Task: estimate the PET-MAD-S 1.6 (machine-learned potential) result for the Pt-Pd-In compound Pt2Pd4In (No. 12).
Answer: lowest zone-center optical phonon frequency (negative if imaginary) 86.42 1/cm